{"compound": "Ir_6 cluster on graphene", "system": "energetically best arrangement flat on the substrate", "method": "r²SCAN+rVV10", "shortest Ir-Ir distance within the cluster [Å]": 2.26, "shortest distance to a surface C atom [Å]": 2.17, "net Bader charge on the cluster [e]": 0.43, "net Hirshfeld spin moment on the cluster [μB]": 0.0, "adhesion energy against the free cluster frozen in this shape (positive if bound) [eV]": 1.61}
{"compound": "Ru(0001) (clean surface)", "system": "reaction Ru(tmm)(CO)3 → C7H5O3Ru* + H* (by C-H scission; Ru(tmm)(CO)3 = tricarbonyl(trimethylenemethane)ruthenium) at a full inhibitor layer of acetic acid (bound by AcOH → C2H3O2* + ½ H2; 7.6 per nm²), less one molecule per cell,, in-plane cell area 1.57 nm², pressure of the gas 10 Pa", "method": "transition-state theory on optB88-vdW//r²SCAN+rVV10", "remark": "not checked against measurements; with estimated vibrations", "Arrhenius activation energy of the reaction from the adsorbed state (250 °C) [eV]": 2.18, "log10 of the rate constant of the reaction from the adsorbed state in s⁻¹ (250 °C)": -8.5, "log10 of the reverse rate constant in s⁻¹ (250 °C)": 9.0, "log10 of the reaction probability per collision (250 °C)": -21.5}
{"compound": "Hf substituting for Te in free-standing monolayer 2H-MoTe2", "method": "r²SCAN+rVV10 with spin–orbit coupling", "remark": "the same atoms are lower as another defect; such values missed their lab check", "transition level above valence band (0/-1) [eV]": 1.15, "transition level below conduction band (0/-1) [eV]": -0.11, "transition level relative to the vacuum level (0/-1) [eV]": -3.80}
{"compound": "non-crystalline In–Ga–Zn oxide with [In]:[Ga]:[Zn] = 1:3:2", "system": "Ga atom (with a share of the trapped electrons; neighbours O at 1.85, 1.87 and 1.90 Å; nearest metal In at 2.57 Å; 3.33 Å from the defect) at interstitial H (charge -1; as a hydroxyl; nearest metals Ga at 2.4 Å, Ga at 2.5 Å, Zn at 2.6 Å, Zn at 2.7 Å and In at 2.8 Å)", "method": "LAK on r²SCAN geometries", "remark": "such values missed their lab check; a learned potential made the glass; metals trap two of the electrons, and in HSE06 such forms are almost never as stable as charge +1", "quadrupole coupling C_Q of ⁷¹Ga [MHz]": -17.3, "field-gradient asymmetry η": 0.26}